Calculations on MgScPt in Cmcm (-4.5% biaxial strain in the (001) plane) with PET-OMat-S (machine-learned potential) yield a wavenumber of the lowest-lying optical phonon at the Brillouin zone centre (negative if imaginary) of 44.57 cm⁻¹. Calculations on GaAlB3N5 in R3m with PBEsol (remark: without LO-TO splitting) yield a highest Γ-point phonon frequency of 1217 cm⁻¹. Calculations on tetragonal Nb5Ru in #123 with RPA@r2SCAN yield a formation enthalpy of -0.16 eV atom⁻¹. Calculations on tetragonal PdAu3Zn4 in #123 with HSE06 yield a DOS within ~0.2 eV of EF of 0.228 states/eV per atom. With rSCAN, we obtain for rhombohedral Ca4As2HBr in #166 a formation enthalpy of -1.39 eV atom⁻¹. With HISS, we obtain for orthorhombic Ga4Al2Sb5As in #21 a theoretical band gap of 0.00 eV. Calculations on orthorhombic YGa2 in #63 (keeping the ScGa2 lattice) with HSE06 yield a DOS within ~0.2 eV of EF of 0.403 states/eV per atom. Calculations on ZrPb in Cmcm with HSE12s yield a theoretical band gap of 0.00 eV. With optB88-vdW, we obtain for tetragonal LaPdGa2Si in #107 a mean atomic volume of 20.1 A^3/atom. With LDA, we obtain for SiC in P-6m2 a theoretical band gap of 0.00 eV. Measurements on SiC (α (hexagonal), P63mc) find a band gap of 3.0 eV. With HSE06, we obtain for tetragonal BaEu4Cd in #123 (remark: doubtful: it relaxed to a cell whose proportions differ from the given one's by over 8%) a theoretical band gap of 0.00 eV. Calculations on rhombohedral RaGa2H6 in #160 with N12 (remark: doubtful) yield a directional harmonic mean hole mass ⟨1/mh*⟩⁻¹ of 1.338 m_e. Calculations on monoclinic Cd2ZnSe3 in #8 with PBEsol yield a mean atomic volume of 26.1 A^3/atom. Calculations on trigonal Pb2BO3Br in #150 with PET-OMAD-S (machine-learned potential) yield a bulk modulus of 31 GPa. With HSE06, we obtain for tetragonal NiTeO in #129 (remark: doubtful: it relaxed to a cell whose proportions differ from the given one's by over 8%) a mean atomic volume of 21.2 A^3/atom. Calculations on In2GaAl2P5 in I-4m2 with vdW-DF-cx yield a directional harmonic mean hole mass ⟨1/mh*⟩⁻¹ of 0.246 m_e. Calculations on Pt3Ge in I4/mcm with SevenNet-0 (machine-learned potential) yield a formation enthalpy of -0.32 eV atom⁻¹. With PBEsol, we obtain for cubic ScHfMo4 in #216 (at a pressure of 5 GPa) a wavenumber of the lowest-lying optical phonon at the Brillouin zone centre (negative if imaginary) of 144.5 cm⁻¹. With PET-MAD-S 1.6 (machine-learned potential), we obtain for trigonal Zr3VIn2C2 in #156 a bulk modulus of 103 GPa. Calculations on hexagonal Zr4MgSiC2 in #187 with r2SCAN yield a DOS within ~0.2 eV of EF of 0.531 states/eV per atom. With r2SCAN, we obtain for thortveitite-type In2Si2O7 a bulk modulus of 171 GPa. With optB88-vdW, we obtain for tetragonal Fe5Ni in #123 (remark: not the ground state) a magnetic moment of 2.11 μB per atom. With mBEEF, we obtain for rhombohedral CdAl4As4Te in #160 a directional harmonic mean hole mass ⟨1/mh*⟩⁻¹ of 0.396 m_e. With TM, we obtain for rhombohedral Sc2IrNi3 in #166 a theoretical band gap of 0.00 eV.